Simulation summary

Calculations on Ta(NtBu)(NEt2)3 adsorbed on bare AlN(10-10) (coverage 0.59 per nm², intact) with r2SCAN+rVV10 (remark: partly dissociated, with a bond stretched by over 18%) yield a shortest Ta-N bond length between adsorbate and surface of 2.12 Å, a shortest N-Al bond length between adsorbate and surface of 1.95 Å, a largest change in Ta–N bond distance upon adsorption of 0.375 Å, a largest change in C–N bond distance upon adsorption of 0.037 Å and a largest change in C–H bond distance upon adsorption of -0.011 Å.